Computed values

- monoclinic ZrPtSe4 (space group C2/m): HSEsol calculated E_g^dir 1.019 eV, directional harmonic mean hole mass ⟨1/m_h*⟩⁻¹ 0.485 m₀
- monoclinic CsGaSe2 (space group C2/c), (100) surface plane, 10.5 Å thick: HSE06 calculated E_g^dir 3.023 eV
- Ba2SrAl2As4 (space group C2/m), (010) surface, 6.2 Å film: HSE06 calculated E_g^dir 0.827 eV
- tetragonal ordered Mg0.5Zn0.5S (space group I-42d): BLYP calculated E_g^dir 2.997 eV